r2SCAN+U run on BaMn2O4 in Pbcn finished: magnetization M = 0.00 μB per atom
r2SCAN meta-GGA run on SnYZr in I4/mmm finished: magnetization M = 0.51 μB per atom
r2SCAN meta-GGA run on Ba3MgSi8 in R32 finished: magnetization M = 0.00 μB per atom
r2SCAN meta-GGA run on N4TiZr3 in Cmmm finished: magnetization M = 0.00 μB per atom
r2SCAN meta-GGA run on KSn2 in P6_3/mmc finished: magnetization M = 0.00 μB per atom
r2SCAN+rVV10 run on Ag2Cl3 in R-3c finished: magnetization M = 0.19 μB per atom
r2SCAN+U run on Nd2MnPtO6 in P21/c (remark: 4f moments left out) finished: magnetization M = 0.00 μB per atom
r2SCAN+rVV10 run on Ag2Cs2S4Ti in P4_2/mcm finished: magnetization M = 0.00 μB per atom
HSE06+D3 run on NaCl-type CaS finished: magnetization M = 0.00 μB per atom
r2SCAN meta-GGA run on Al2BaO7Sb2 in R32 finished: magnetization M = 0.00 μB per atom
HSEsol run on Ga2AlAsSe3 in Cm finished: magnetization M = 0.00 μB per atom
r2SCAN+rVV10 run on Ca3Al2Si3O12 in Ia-3d finished: magnetization M = 0.00 μB per atom